DFT results

Within a thermal average over PBEsol's bands (fitted to HSE06's, with spin-orbit coupling), SbSeI [P3m1] (carriers: electrons) is found to have a HSE06 conductivity effective mass of electrons of 0.509 m_0. Within a thermal average over PBEsol's bands (fitted to HSE06's), ordered Na₀.₅Li₀.₅O [P6₃/mmc] (carriers: electrons) is found to have a HSE06 conductivity effective mass of electrons of 0.597 m_0. Within a thermal average over PBEsol's bands (fitted to HSE06's), InScRb₂O₄ [P3̄m1] (carriers: electrons) is found to have a HSE06 conductivity effective mass of electrons of 0.485 m_0. Pb₂SeBr₂ [P3̄m1] (carriers: electrons) was studied in a thermal average over PBEsol's bands (fitted to HSE06's, with spin-orbit coupling), where its HSE06 conductivity effective mass of electrons equals 0.301 m_0. Within a thermal average over PBEsol's bands (fitted to HSE06's), Zn₂Li₃SbO₆ [C2/m] (carriers: electrons) is found to have a HSE06 conductivity effective mass of electrons of 0.430 m_0. RaLiF₃ [Pm3̄m] (carriers: electrons) was studied in a thermal average over PBEsol's bands (fitted to HSE06's, with spin-orbit coupling), where its HSE06 conductivity effective mass of electrons equals 0.571 m_0. KMgP [P4/nmm] (carriers: electrons) was studied in a thermal average over PBEsol's bands (fitted to HSE06's), where its HSE06 conductivity effective mass of electrons equals 0.240 m_0. Within a thermal average over PBEsol's bands (fitted to HSE06's), BaZnO2 [P3121] (carriers: electrons) is found to have a HSE06 conductivity effective mass of electrons of 0.399 m_0. body-centered tetragonal ZnO (carriers: electrons) was studied in a thermal average over PBEsol's bands (fitted to HSE06's), where its HSE06 conductivity effective mass of electrons equals 0.274 m_0. SmLiSe₂ [R3̄m] (carriers: both) was studied in a thermal average over PBEsol's bands (fitted to HSE06's), where its HSE06 conductivity effective mass of electrons equals 0.412 m_0 and its valence-band conductivity effective mass based on HSE06 bands equals 0.673 m_0. CdCaGe₂O₆ [R3] (carriers: electrons) was studied in a thermal average over PBEsol's bands (fitted to HSE06's), where its HSE06 conductivity effective mass of electrons equals 0.310 m_0. Zn₅MgO₆ [Cm] (carriers: electrons) was studied in a thermal average over PBEsol's bands (fitted to HSE06's), where its HSE06 conductivity effective mass of electrons equals 0.281 m_0. Within a thermal average over PBEsol's bands (fitted to HSE06's, with spin-orbit coupling), Cd2SbI [I-42d] (carriers: electrons) is found to have a HSE06 conductivity effective mass of electrons of 0.122 m_0. NbNaS₂ [P6₃/mmc] (carriers: electrons) was studied in a thermal average over PBEsol's bands (fitted to HSE06's), where its HSE06 conductivity effective mass of electrons equals 0.602 m_0. 2H-PbI₂ [P3̄m1] (carriers: electrons) was studied in a thermal average over PBEsol's bands (fitted to HSE06's, with spin-orbit coupling), where its HSE06 conductivity effective mass of electrons equals 0.367 m_0. kotoite (Mg₃B₂O₆) (carriers: electrons) was studied in a thermal average over PBEsol's bands (fitted to HSE06's), where its HSE06 conductivity effective mass of electrons equals 0.452 m_0.